BaIr₂Sn₂ in Cmme, point defect Ni_Ir (4-fold site), 1 of 12 replaced by DFT (PBEsol) -> ΔE_sub 0.20 eV
2H-YCuO₂ in P6₃/mmc, point defect Ni_Cu, 1 of 8 replaced by HSE06 hybrid DFT (remark: doubtful: it includes the strain energy of another functional's geometry) -> ΔE_sub 0.38 eV